Formula, Symmetry, Case, Method, Result
Cd₂GeAs₄, "Pnma, No. 62", evaluated at temperature T = 600 K, r2SCAN, phononic part of the thermal conductivity 1.4 W/(m·K); monoisotopic lattice thermal conductivity 1.5 W/(m·K); lattice thermal conductivity at a crystallite size of 100 nm 0.95 W/(m·K); thermal diffusivity of the lattice 0.88 mm²/s; constant-volume heat capacity 1.65 MJ/(m³ K); Cv-weighted anharmonic phonon linewidth as % of frequency 4.0
Cr₃InZn₂S₈, "R3̄m, No. 166", evaluated at temperature T = 600 K, r2SCAN, phononic part of the thermal conductivity 5.3 W/(m·K); monoisotopic lattice thermal conductivity 5.3 W/(m·K); lattice thermal conductivity at a crystallite size of 100 nm 3.0 W/(m·K); thermal diffusivity of the lattice 2.5 mm²/s; constant-volume heat capacity 2.14 MJ/(m³ K); Cv-weighted anharmonic phonon linewidth as % of frequency 2.2
GaK₃Cs₆Sb₄, "P6₃/mmc, No. 194", evaluated at temperature T = 300 K, r²SCAN+rVV10, phononic part of the thermal conductivity 0.50 W/(m·K); monoisotopic lattice thermal conductivity 0.50 W/(m·K); lattice thermal conductivity at a crystallite size of 100 nm 0.42 W/(m·K); thermal diffusivity of the lattice 0.51 mm²/s; constant-volume heat capacity 0.97 MJ/(m³ K); Cv-weighted anharmonic phonon linewidth as % of frequency 3.2
octalithium silicate (Li₈SiO₆), "P6₃cm, No. 185", evaluated at temperature T = 600 K, r2SCAN, lattice thermal conductivity along the a axis 4.5 W/(m·K); lattice thermal conductivity along the b axis 4.5 W/(m·K); c-axis lattice thermal conductivity 4.0 W/(m·K)